DFT results

With ωB97M-V/SMD//B3LYP-D4, we obtain for Si–N bond cleavage by aqueous HF₂⁻ in the silicon nitride cluster model SiF₃-N(SiH₃)₂ (plus 6 explicit H2O, etchant conc. 1 M, proceeding associatively) (remark: this method missed its lab check) a Gibbs energy of the fourth transition state relative to the separated reactants (Si-N breaks, 25 °C) of -46.0 kJ/mol and a Gibbs energy of the product complex relative to the separated reactants (25 °C) of -61.8 kJ/mol.
With ωB97M-V/SMD//B3LYP-D4, we obtain for scission of the Si–P linkage in SiF₃–PH₂ (cluster representing Si:P) by the HF₂⁻ anion in water (plus 3 explicit H2O, etchant conc. 1 M, proceeding associatively) (remark: this method missed its lab check; in ωB97M-V/SMD it lies below a neighboring minimum, so is no barrier from that side) a Gibbs energy of the fourth transition state relative to the separated reactants (Si-P breaks, 25 °C) of -111.1 kJ/mol.
With LC-ωPBE-D3(BJ)/SMD//B3LYP-D4, we obtain for Si-N cleavage by F⁻(aq) + NH₄⁺(aq) in Si(OH)F₂-NHSiH₃ (SiN cluster model) (associative reaction path, 1 M etchant as a preformed complex, 3 added explicit waters) (remark: this method missed its lab check) a Gibbs energy of the fourth transition state relative to the separated reactants (Si-N breaks, 25 °C) of 22.7 kJ/mol and a Gibbs energy of the product complex relative to the separated reactants (25 °C) of -25.6 kJ/mol.
Calculations on hydrolytic Si–N scission mediated by aqueous H₂SO₄ in a SiF₃-NHSiH₃ cluster representing silicon nitride (associative reaction path, 1 M etchant as a preformed complex, 3 added explicit waters) with ωB97M-V/SMD//B3LYP-D4 (remark: this method missed its lab check) yield a Gibbs energy of the fourth transition state relative to the separated reactants (Si-O breaks and H transfer, 25 °C) of 9.2 kJ/mol and a Gibbs energy of the fourth intermediate relative to the separated reactants (adduct, 25 °C) of -15.6 kJ/mol.